## an N vacancy near the interface of Si3N4 on Si(001), 3.2 Å into the amorphous Si3N4 from interface 1, at a site bonded to 3 Si
DFT-r2SCAN results
remark: one site in one model; a metastable level in HSE06; the same calculation in HSE06 missed its lab check
transition level above valence band of Si (+1/0): 0.35 eV

## threefold-coordinated Si atom with three Si neighbors close to the interface of Si(001) with nitrided SiO2, 1.4 Å into the Si from interface 1
TASK results
remark: one site in one model; the same calculation in HSE06 failed its lab check
transition level above valence band of Si (0/-1): 0.53 eV

## O vacancy near an interface of the HfO2/SiO2/Si(110) stack, 0.6 Å into the amorphous SiO2 from interface 2, the first interface of SiO2 with HfO2, at a site bonded to 2 Hf + 1 Si
DFT-r2SCAN results
remark: one site in one model; one charge is only metastable; not converged with the cell's size; the same calculation in HSE06 missed its lab check
transition level above valence band of Si (+2/+1): 1.09 eV

## a Si vacancy near the interface of HfO2 on Si(001), 4.6 Å into the Si from interface 1, the upper (001) face of Si against HfO2, at a site bonded to 4 Si
DFT-r2SCAN results
remark: one site in one model; one charge is only metastable; the defect moves or rebonds away from this site; not converged with the cell's size; the same calculation in HSE06 missed its lab check
transition level above valence band of Si (-1/-2): 1.02 eV

## nitrogen vacancy (V_N) in the vicinity of the Si4O5N2/Si(001) interface, 0.4 Å into the amorphous Si4O5N2 from interface 1, at a site bonded to 3 Si
TASK results
remark: one site in one model; one charge is only metastable; the same calculation in HSE06 missed its lab check
transition level above valence band of Si (0/-1): 1.24 eV